AuCu3-type lanthanum tristannide, neutral missing La atom, in the tin-rich limit, using a cell of 32 atoms
functional: PET-OMAD-S (machine-learned potential)
formation energy: 0.2 eV

ordered AlP₀.₂₅As₀.₇₅ (I-42m, #121), neutral Al antisite on the P site, 64-atom supercell, referenced to the pure elements
functional: WC
remark: doubtful: it includes the strain energy of another functional's geometry
formation energy: 4.2 eV

BaPtN (P4₂/mmc, #131), neutral O interstitial, 24-atom supercell, referenced to the pure elements
functional: r²SCAN
remark: doubtful
formation energy: -1.6 eV

ScHf₆N₈ (Fm-3m, #225), neutral O interstitial, 30-atom supercell, referenced to the pure elements
functional: r²SCAN
formation energy: 0.9 eV

Y₂ScGa₂ (P4/mbm, #127), neutral missing Ga atom, 30-atom supercell, referenced to the pure elements
functional: PBEsol
formation energy: 2.2 eV

SbTeBr (C2/m, #12), neutral missing Br atom, 36-atom supercell, referenced to the pure elements
functional: HSE06+D3(BJ)
remark: doubtful: it includes the strain energy of another functional's geometry
formation energy: 2.4 eV

ordered Mg₀.₅Cd₀.₂₅Hg₀.₂₅Te (Amm2, #38), neutral missing Mg atom, 32-atom supercell, referenced to the pure elements
functional: SevenNet-0 (machine-learned potential)
formation energy: 2.3 eV

Ti5FeN6 (C2/m), neutral Fe-on-Ti antisite (site 3 of 3), 36-atom cell, from the pure elements
functional: LDA
remark: not the ground state; doubtful: it includes the strain energy of another functional's geometry
formation energy: 4.4 eV